First-principles data

compound	symmetry	functional	formation energy from the elements [eV atom⁻¹]	lab value
DyCo2Si2	I4/mmm	r2SCAN	-0.77	-
BaCuAlSi2S7	P31	r2SCAN	-1.14	-
β-MoB	Cmcm	r2SCAN	-0.52	MoB (phase not stated): formation enthalpy = -0.455 eV/atom (298 K)
TiTaB3	Cmcm	r2SCAN	-1.01	-
Sc6Hg2N	Fm-3m	PBEsol	-0.81	-
Nb2CuSi2	Immm	r2SCAN	-0.55	-
PbY2TiTa2O12	P21	r2SCAN	-3.07	-
CsY3ThCoNi2C9	Pmn21	r2SCAN	-0.30	-
CsRb2LuNb2O8	P-3m1	r2SCAN	-2.84	-
Sc2Ti5B8C3	P-3m1	r2SCAN+rVV10	-1.02	-
Rb4Ge9	I4mm	r2SCAN	-0.14	-
Fe3Si (triiron silicide)	Fm-3m	r2SCAN	-0.20	formation enthalpy = -93.8 kJ/mol (298 K)
NdPtAl2	Cmcm	r2SCAN	-1.03	-
Na5Mg6Zn4Al5S20	Cm	r2SCAN	-1.30	-
Hf9HgSn2	P63/mmc	r2SCAN	-0.19	-
Hg4InGa7O16	C2/m	r2SCAN+rVV10	-1.60	-
HfNF	R-3m	r2SCAN	-2.82	-
Ti4Ta9V5Ge6C12	P3m1	r2SCAN	-0.68	-
rock-salt ThC	Fm-3m	r2SCAN+rVV10	-0.43	formation enthalpy = -123.8 kJ/mol (face-centred cubic, 298 K)
TeO3 (tellurium trioxide)	R-3c	r2SCAN+rVV10	-1.01	formation enthalpy = -348 kJ/mol (298 K)
Ho2PtAl3	P63/mmc	r2SCAN	-0.89	-
Ti3Si	I-4	r2SCAN	-0.51	-
Cd2SnGeN4	I-4	r2SCAN	0.02	-
V2SiO4	Imma	r2SCAN	-2.60	-
orthorhombic CaHfO3	Pnma	r2SCAN	-3.65	formation enthalpy = -433 kcal/mol, or -3.755 eV/atom (298 K)
MgVSiO4	Imma	r2SCAN	-2.82	-
MnFeB2	Pmc21	r2SCAN	-0.37	-
V2ReCo	P42/mmc	r2SCAN	-0.15	-
HfRuRh2In2	P4mm	PBEsol	-0.54	-
Ta5Ga3N	P63/mcm	r2SCAN	-0.57	-
Ti5Ru6Bi2	I4/mmm	r2SCAN	-0.60	-
Zr2OsZn	Fm-3m	r2SCAN	-0.41	-